| crystal | space group | system | functional | remark | result |
|---|---|---|---|---|---|
| amorphous In-Ga-Zn-O (In:Ga:Zn = 1:2:1) | - | O atom (neighbours Ga at 1.80 Å (which has 4 O), Zn at 1.89 Å (4 O), In at 2.05 Å (5 O)), sample from quench run 5, no defects, structurally rearranged to lower energy, line broadening of 1 eV, absolute energy scale set by the measured peak of ZnO | r2SCAN with half a core hole | such values missed their lab check; a learned potential made the glass | leading-edge position of the O K-edge XAS at σ<sub>abs</sub> = 0.25 Mb 531.96 eV; center of gravity of the O K-edge absorption from 528 to 548 eV 539.27 eV; O K-edge NEXAFS peak position (1st of 4) 534.8 eV; O K-edge XAS peak position (peak 2 of 4) 536.3 eV; O K-edge absorption peak energy (3rd of 4 peaks) 538.6 eV; O K-edge XAS peak position (4th of 4 peaks) 540.6 eV |
| amorphous GaZnO_x (Ga/Zn = 1/5) | - | O atom (bonded to 1 Ga and 3 Zn; 3.16 Å from the defect) at an O vacancy holding one H (charge -1; as H on metal; the missing O was bonded to 1 Ga and 3 Zn; nearest metals Ga at 1.6 Å, Zn at 1.7 Å, Zn at 2.1 Å, Zn at 2.2 Å and Zn at 3.0 Å) | HSE06 on r2SCAN geometries | such values missed their lab check; a learned potential made the glass; it may ionize in a larger cell; metals trap two of the electrons, and in HSE06 such forms are almost never as stable as charge +1 | ¹⁷O quadrupole coupling constant (C_Q) -2.39 MHz |
| monoclinic ZrO<sub>2</sub> | P2<sub>1</sub>/c, #14 | nearest-neighbor Ga<sub>Zr</sub>–N<sub>O</sub> pair, charge -1, spin 1/2, on the O site with 3 Zr at a mean 2.09 Å, about C1 symmetry, nucleus: O with 3 Zr at 2.05 to 2.17 Å, 2.8 Å from the atom with the most spin | PBEsol on HSE06 geometries | this charge is never the stable one | a<sub>iso</sub>(¹⁷O) -10.2 MHz; anisotropic part b of the ¹⁷O hyperfine interaction (A∥ = a<sub>iso</sub> + 2b) -7.18 MHz; ¹⁷O C<sub>Q</sub> 0.67 MHz; N↑ − N↓ in the atom's Voronoi cell 0.046 electrons |
| tetragonal (P42/nmc) HfO2 with Sc on 6.25% of the cation sites and P on 6.25% of the cation sites | - | stress-free, one quasi-random Hf28Sc2P2O64 cell | r2SCAN | the same calculation in r2SCAN+rVV10 missed its lab check; the tetragonal cell is distorted, and is tetragonal only on average; the cell is held, and may deform if free; linear only in small fields | orientationally averaged static dielectric constant, clamped cell 36.1; ε<sub>min</sub>^S (static, smallest principal value) 25.0; middle eigenvalue of the static dielectric tensor at fixed strain 31.8; ε<sub>max</sub>^S (static, largest principal value) 51.5 |
| AlN(0001) with 0.75 F per top-layer Al atom | - | C atom (bonded to 3 H and Al, and to Al of the surface) of intact adsorbed AlMe2Cl, adsorption density 1.00 nm⁻² | PBEsol ΔSCF on r2SCAN+rVV10 geometries | not checked against measurements; the slab has an unscreened polarization field; at best metastable, as a reacted form is lower; a bond of the surface opens | C 1s core-level shift with respect to C bound to 3 H and Al in gaseous dimethylaluminum chloride 0.32 eV |
| amorphous Si<sub>4</sub>O<sub>5</sub>N<sub>2</sub> with one added W atom | - | q = 0, cell-to-cell mean | r2SCAN | a learned potential made the glass | atoms-in-molecules charge of W in the pre-migration state 1.04 e; total magnetic moment in the initial state of migration 3 μB; NN distance of W (initial state, IS, of the migration path) 1.98 Å; strain energy of the glass in the initial state of migration 4.79 eV |
| chlorine transfer from SiBr<sub>2</sub>Cl* to the Sc/Si-terminated ScSi(010) surface (c < a < b axis convention) to give SiBr<sub>2</sub>* and Cl* | - | - | r2SCAN+rVV10//rev-vdW-DF2 | not checked against measurements | ΔE<sub>r</sub> (each adsorbed species calculated separately) -1.32 eV |
| ZrO<sub>2</sub>:(Y,Cl) in the polar Pca2₁ phase, 6.25% cation-site Y and 3.12% anion-site Cl | - | fully relaxed, one Zr<sub>30</sub>Y<sub>2</sub>O<sub>62</sub>Cl<sub>2</sub> special quasirandom structure (SQS), single-domain, x_1 along the long axis and x_3 along P, with P referenced to fluorite | PBEsol | not checked against measurements | stress-form piezoelectric constant (e33) -1.87 C m⁻²; stress-form piezoelectric constant (e31) -1.61 C m⁻²; stress-form piezoelectric constant (e32) -1.96 C m⁻²; stress-form piezoelectric constant (e15) -0.26 C m⁻²; stress-form piezoelectric constant (e24) 0.70 C m⁻² |
| HCOO(ad) on a Rh(111) slab preloaded with 1.3 acac ligands per nm² | - | 1.57 nm² cell, acac: acetylacetonate | rev-vdW-DF2 | this method missed its lab check on clean surfaces; the clean surface's cell may differ in width | change in adsorbate binding energy from the clean surface (positive = weakened, negative = strengthened) -0.13 eV |
| SiH3(NMe2) adsorbed on TiN(111), with a full layer of F in the places of the next N | - | intact molecule, surface coverage 1.08 nm^-2 | vdW-DF2 | not checked against measurements; an idealized termination | adsorption energy (negative if bound) -0.42 eV |
| polar orthorhombic (Pca21) ZrO<sub>2</sub> with La on 12.5% of the cation sites and W on 6.25% of the cation sites | - | fully relaxed, single Zr<sub>26</sub>La<sub>4</sub>W<sub>2</sub>O<sub>64</sub> SQS | r2SCAN+rVV10 | - | mean Z* of La 4.37 e; mean Z* of Zr 5.40 e; mean Z* of W 6.50 e; mean Z* of O -2.67 e |
| amorphous InGaZnO<sub>4</sub> with an amorphous Al<sub>2</sub>O<sub>3</sub> overlayer | - | O atom (bonded to 1 S at 1.54 Å, 1 Al at 1.87 Å and 1 In at 2.43 Å; bonded to the added S; at the interface) at an O vacancy with added S (charge +6; 0.9 Å into the amorphous InGaZnO4 from the interface) in a stack | r2SCAN ΔSCF on HSE06 geometries | atoms' shifts narrowly missed their lab check; one small model of the interface; includes a wider rearrangement of the stack; an unsure alignment; atoms move off their sites | core-level O 1s binding-energy shift (relative to the mean line inside the atom's own layer without the defect) 3.22 eV |
| aqueous acid–base equilibrium [Mn(C<sub>2</sub>O<sub>4</sub>)(H<sub>2</sub>O)<sub>4</sub>] ⇌ H⁺ + [Mn(C<sub>2</sub>O<sub>4</sub>)(OH)(H<sub>2</sub>O)<sub>3</sub>]⁻ | - | ligand, in any protonation state: oxalate | LC-ωPBE-D3(BJ)/SMD//B3LYP-D4 with no outer waters and a literature proton hydration energy | the same calculation in ωB97M-V/SMD missed its lab check; the method's mean absolute error on like measurements is 4.1 log units | −log K<sub>a</sub> at 25 °C 14.1 |
| nitrided GeO<sub>2</sub> layer on (001)-oriented Ge | - | N atom (bonded to 3 Ge at 1.82 to 1.88 Å; 3.7 Å from the defect's centre; 0.9 Å into the amorphous GeO2 from the interface) at a Ge dangling bond (backed by three Ge) (charge 0; spin moment 1 μB; 0.9 Å into the Ge from the interface) in a stack | HSE06 ΔSCF | atoms' shifts narrowly missed their lab check; one small model of the interface; the mean of any spin-split line | N 1s BE (vs. Ge VBM, calibrated to one measured peak) 397.55 eV |
| Mg/Ge co-substituted wurtzite GaN with cation-site fractions of 16.7% Mg and 16.7% Ge | - | no applied stress, one quasirandom Ga<sub>32</sub>Mg<sub>8</sub>Ge<sub>8</sub>N<sub>48</sub> supercell, single-domain homogeneous reversal by way of the h-BN-type structure | PBEsol | not checked against measurements | ferroelectric switching barrier 383.3 meV per formula unit; ΔE between final and initial polarization states, E<sub>final</sub> − E<sub>initial</sub>, with dopants kept on their original sites 1.5 meV per formula unit; spontaneous polarization P<sub>s</sub> (half the switched charge along c) 131.5 μC cm⁻² |
| reaction N2H4* → 2 NH2* on Ir(111) precovered with 1.9 hfac per nm² | - | 1.61 nm² cell, hfac: hexafluoroacetylacetonate | r2SCAN+rVV10//rev-vdW-DF2 | the same calculation in rev-vdW-DF2 missed its lab check on clean surfaces' barriers; the layer rearranges into a higher form than its reference, and a lower one may exist; the barrier may be too low, as DFT didn't follow the whole path | reverse E<sub>a</sub> relative to isolated adsorbed products 1.60 eV |
| InP | - | nearest-neighbor N<sub>P</sub>–V<sub>In</sub> pair, charge -3, C3v symmetry, local vibrational mode: the 2nd highest of 2, in a phonon gap | r2SCAN | less sure, as it changed much with one k-point | kinetic energy distribution (KED) fraction for the N atom in the defect 0.51; KE(In)/KE(mode) for In at 2.11 Å from defect N (maximum over 3 such atoms) 0.13; mode kinetic energy fraction on In at 2.11 Å from the defect N atom (2nd highest value among 3 such neighbors) 0.13; KE(In)/KE(mode) for In at 2.11 Å from defect N (3rd highest ratio of 3 such atoms) 0.12; vibration angle of the defect's N atom from a ⟨111⟩ direction 0 deg |
| 2H-MoTe<sub>2</sub>:Sn (P63/mmc, [Sn] = 5.4×10²⁰ cm⁻³, 4.17% of Mo sites) | - | bulk layered material, ordered neutral dopants, lattice constants fixed at pristine r2SCAN+rVV10 values, SOC neglected | TASK on r2SCAN+rVV10 geometries | not checked against measurements | energy of the K conduction-band valley above the conduction-band minimum (undoped host) 0.027 eV; depth of the valence valley at K below the valence band edge in the undoped host 0.038 eV |
| the aqueous equilibrium [Mn(C2H7NO)(H2O)4]²⁺ + C2H7NO ⇌ [Mn(C2H7NO)2(H2O)2]²⁺ + 2 H2O | - | ligand, in any protonation state: ethanolamine | r2SCAN-D4/SMD//B3LYP-D4 with 12 explicit outer waters | the same calculation in ωB97M-V/SMD missed its lab check; the method's mean absolute error on like measurements is 2.9 log units; a structure keeps a stray imaginary mode | log10 of the complex formation constant at 25 °C 2.3 |
| single quintuple layer of AlGaTe<sub>3</sub> in the α-In<sub>2</sub>Se<sub>3</sub> type with Te-Al-Te-Ga-Te atomic sheets from the bottom | - | polar starting point (bottom metal in tetrahedra, top metal in octahedra), relaxed | r2SCAN | not checked against measurements; the polar form is unstable; another form is lower than the polar one | lattice constant a 4.118 Å; out-of-plane distance Δz between the two surface atomic planes 6.89 Å; signed height of the middle anion over the average metal z 0.395 Å; P_2D (out of plane, positive upward) -8.52 pC/m; out-of-plane electrostatic potential difference Δφ, vacuum above minus below -0.963 V |
| transition state of the gas-phase ligand exchange Ir(EtCp)(CO)2 + AlCl3 → IrCl(CO)2 + Al(EtCp)Cl2 | - | step 1 of the 2-step singlet mechanism | ωB97X-D3(BJ) | - | distance between the Al and C atoms that become bonded in the reaction 2.06 Å; Mayer bond order of the Al–C bond formed in the reaction 0.68 |
| Y<sub>2</sub>O<sub>3</sub> | Ia-3, #206 | bixbyite structure, uniaxial tension along [100], other stresses relaxed | PBEsol | the structure may change to another form before the highest stress; past the first instability in r2SCAN | true stress in tension at 22.2% strain 38.8 GPa; true stress in tension at 22.5% strain 38.4 GPa; true stress in tension at 22.8% strain 37.8 GPa; true stress in tension at 23.1% strain 37.5 GPa; true stress in tension at 23.8% strain 36.5 GPa |
| Al<sub>3</sub>Ti | I4/mmm, #139 | freestanding [110]-oriented nanowire, 0.86 nm in diameter,, Al3Ti-type (D022), 20 atoms per axial period, composition Al<sub>15</sub>Ti<sub>5</sub> | r2SCAN | this method missed its lab check on elements' work functions; magnetic here, unlike the bulk, perhaps spuriously | work function 3.99 eV |
| amorphous hydrogenated silicon carbonitride (a-SiCN:H) containing 21 at.% hydrogen (Si<sub>46</sub>N<sub>32</sub>C<sub>26</sub>H<sub>28</sub> model) | - | reaction Si-H + HBr → Si-Br + H2 of one molecule with one Si-H bond, one typical 1.5 Å bond, first coordination shell of the target Si: 1 × H at 1.50 Å and 3 × C at 1.78, 1.82, 1.97 Å, leaving H 1-fold coordinated by Si | rev-vdW-DF2 on r2SCAN+rVV10 geometries | not checked against measurements; the glass is a bond-switching model; this glass's gap and easiest reactions may be those of defects | pre-reactive complex energy relative to the separated reactants (free molecule and empty glass) -0.54 eV |
| amorphous InGaO_x (In/Ga = 2/1) | - | Ga atom (bonded to 5 O; 3.14 Å from the defect) at interstitial H (charge -1; as a hydroxyl; nearest metals In at 2.5 Å, In at 2.6 Å, In at 2.7 Å, Ga at 2.8 Å and Ga at 3.1 Å) | r2SCAN | such values missed their lab check; a learned potential made the glass; metals trap two of the electrons, and in HSE06 such forms are almost never as stable as charge +1; includes a lasting rearrangement of the glass | ⁷¹Ga C_Q 15.5 MHz; asymmetry parameter of the nuclear quadrupole interaction 0.14 |
| 4H-SiC | - | substitutional F on the C site neighboring substitutional vanadium on the Si site, 4H polytype, charge +2, spin 1, on the hexagonal site of C and the quasi-cubic site of Si, about C1 symmetry, nucleus: C with 3 Si at 1.85 to 1.86 Å and 1 V at 2.00 Å, 2.0 Å from the atom with the most spin | r2SCAN on HSE06 geometries | in a test radical the isotropic part was over 25% off the all-electron value | carbon-13 contact hyperfine coupling -12.3 MHz; b(¹³C) (where A∥ = a + 2b) 0.41 MHz |
| layered hexagonal (held flat) AlN with Mg on 16.7% of the cation sites and Si on 16.7% of the cation sites | - | clamped to the wurtzite phase's (0001) plane at -2% biaxial strain, one quasi-random Al32Mg8Si8N48 cell | PBEsol | not checked against measurements | unit-cell edge length a 3.063 Å; c 4.628 Å |
| bare β-Ga<sub>2</sub>O<sub>3</sub> (010) surface | - | C atom (in C4H12N2Si; bonded to 3 H and N; C-N 1.50 Å) of reacted SiH(NMe2)3 (split into C4H12N2Si (on Ga and O), H (on Ga) and C2H6N (on Ga)), adsorption density 0.73 nm⁻² | r2SCAN ΔSCF on r2SCAN+rVV10 geometries | its lab check passed, but had no case like this; the surface is metastable, as it has a lower form; other products may be lower | BE(C 1s) relative to E<sub>vac</sub> of the surface prior to adsorption (single-line experimental calibration) 291.83 eV |
| MnCl2(10-14) | - | reaction Mn* + 2 Cl* + 2 THF(g) → Mn vacancy + MnCl2(THF)2(g) at a top Mn atom (originally bonded to 5 Cl), 1.58 nm² cell | HSE06-D3(BJ)//r2SCAN+rVV10 | not checked against measurements | overall reaction energy per atom removed 1.18 eV |
| Re | P63/mmc | C migration by the interstitial mechanism, at the highest saddle for diffusion within the (001) plane, C next to 4 Re | r2SCAN | rough, from a coarse k-mesh | relaxation volume 9.5 Å^3 |
| bare β-Si3N4(0001) | - | reaction SiH(NMe2)3 → SiH(NMe2)2* + NMe2* (dissociative adsorption), 1.50 nm² cell | RPBE//r2SCAN+rVV10 | not checked against measurements | energy of adsorption of the unreacted species (exothermic taken as negative) -0.75 eV; E(product) − E(separated reactants) -0.42 eV; ΔE from the isolated reactants to the product at the lowest-energy site found -2.27 eV |
| surface reaction SiH<sub>2</sub>Br<sub>2</sub>_ads → SiH<sub>2</sub>Br_ads + Br_ads on C54-type TiSi<sub>2</sub>(131) terminated by both Si and Ti atoms (axis convention a < b < c) | - | - | harmonic transition-state theory on optB88-vdW//rev-vdW-DF2 | the same calculation in rev-vdW-DF2 missed its lab check on barriers; an adsorbate has partly split; it probably has a faster way to split | log10(k<sub>1</sub>/s⁻¹), forward step, T = 200 °C 11.3; log10(k<sub>1</sub>/s⁻¹), forward step, T = 300 °C 11.5; log10(k<sub>1</sub>/s⁻¹), forward step, T = 400 °C 11.7 |